Crystal; Case; Theory; Remark; Stable charge with the Fermi level at the VBM of Al0.25Ga0.75N [e]; Stable charge with the Fermi level at the CBM of Al0.25Ga0.75N [e]
N dangling bond (backed by two Si) with added H near the interface of Si₃N₄ on the polar faces of Al₀.₂₅Ga₀.₇₅N; 2.8 Å into the amorphous Si3N4 from interface 1, the metal face, (0001), of Al0.25Ga0.75N against Si3N4; HISS; "one site in one model; shallow levels aren't counted; a lower structure may be missing; the carrier is trapped on other atoms nearby"; 1; 0.00